Compound & Space group & Case & Functional & Calculated band gap [eV] & lab value \\
\hline
AlLa2Si & Pmc2_1, no. 26 & - & HSE06 hybrid DFT & 0.0 & - \\
YSrSe2F & P4/nmm, no. 129 & (100) surface, 8.1 Å thick & r²SCAN+D3(BJ)-ATM & 1.1 & - \\
Co2Ge3O8 & C2/m & (100) surface, 14.3 Å film & HISS & 4.9 & - \\
In6AlGa3P4As6 & Pm & - & HSE06 hybrid DFT & 0.8 & - \\
rhombohedral bismuth triiodide & R-3, no. 148 & - & HSE06+D3(BJ) & 3.0 & optical gap = 1.73 eV (298 K, optical absorption) \\
GaAl3Te10 & Cm, no. 8 & - & DFT-LDA & 0.8 & - \\
PtCa2P & Amm2, no. 38 & - & r2SCAN meta-GGA & 0.0 & - \\
Sb4O2S2TeSe & Cm, no. 8 & - & HSE06+D3(BJ) & 1.2 & - \\
Al4NiPtRu2 & R-3m, no. 166 & (11-20) surface, 4.2 Å thick & DFT (PBEsol) & 0.0 & - \\
Mn3N2 & - & (101) film, about 11 Å thick, with Cd for the outermost Mn & DFT (PBEsol) & 0.0 & - \\
In3CuAgAu & C2/m, no. 12 & (110) surface, 4.7 Å thick & DFT (PBEsol) & 0.0 & - \\
TiScGe4 & - & (010) slab, film thickness ~9 Å, plane indexed on the ordered lattice, Lu replacing the outermost Sc atoms & HSE06 hybrid DFT & 0.0 & - \\
AlTi4Sb & - & (110) slab, film thickness ~10 Å, plane indexed on the ordered lattice, Ta replacing the outermost Ti atoms & HSE06 hybrid DFT & 0.0 & - \\
Au5Co & - & (101) slab, slab thickness ca. 11 Å, Miller indices {331} in the underlying cubic lattice, Zn substitution at the outermost Au positions & HSE12 & 0.0 & - \\
SnIrSe4 & C2/m, no. 12 & - & rVV10 & 0.0 & - \\
ZnNi2Sc & P4/mmm, no. 123 & - & DFT (PBEsol) & 0.0 & - \\
VRuO3 & P-1 & (010) surface, 16.9 Å film & DFT (PBEsol) & 0.0 & - \\
ZnBa2PAs & P2_1/m, no. 11 & - & r²SCANh & 1.1 & - \\
Nb2CSb & R-3m, no. 166 & (11-20) surface, 6.5 Å thick & DFT (PBEsol) & 0.0 & - \\
IrAsTe & P2_13, no. 198 & - & HSE06 hybrid DFT & 1.5 & - \\
Pd2Co3Fe & P-3m1, no. 164 & - & HSE06 hybrid DFT & 0.0 & - \\
V5MnB8 & C2, no. 5 & - & r2SCAN meta-GGA & 0.0 & - \\
WCr5 & C2/m & (110) surface, 11.0 Å film & HSE06 hybrid DFT & 0.0 & - \\
Rh8Ti & - & (110) slab, slab thickness ca. 11 Å, Miller indices {100} in the underlying cubic lattice, Pd substitution at the outermost Rh positions & HISS & 0.0 & - \\